First-principles data

RPBE at r2SCAN's lattice run on ZnSe (zinc monoselenide), N-for-Se substitution neighboring a Se vacancy, charge +1, Cs symmetry (remark: the structure may be metastable in r2SCAN) finished: mean distance from N to 4 Zn neighbours (for the defect's N, 64-site cell, one k-point) = 1.965 Å
r2SCAN run on ZnTe (F-43m), N on Te's site, charge -1, Td symmetry finished: mean distance from N to 4 Zn neighbours (for the defect's N, 64-site cell, one k-point) = 1.992 Å, net spin moment = 0 μB